DFT results

NbWAl6 (P4/mmm), neutral Nb-on-Al antisite defect (next to 8 Al, 2 Nb and 2 W), supercell size: 32 atoms, reference: pure elements by MS2 (remark: doubtful: it includes the strain energy of another functional's geometry) → formation energy 1.05 eV
PdCrO2 (C2/m), neutral missing O atom, supercell size: 32 atoms, reference: pure elements by LDA → formation energy 4.49 eV